DFT-PBEsol predicts that ZrNb3C4 [R-3m] has a mean density of states in a window of roughly ±0.4 eV centred on E_F of 0.327 states/eV per atom.
SevenNet-0 (machine-learned potential) gives Ba2In2O5 [Ima2] an E_form of -2.10 eV per atom.
PW91 predicts that ordered MnSb0.75As0.25 [P-6m2] has a net spin moment of 1.56 μB per atom.
DFT (r2SCAN) gives a free-standing 2D crystal of Hf2ZrS4Se2 [C2/m] (1 layer thick) (remark: doubtful) an electron effective mass m* of 0.46 m_0.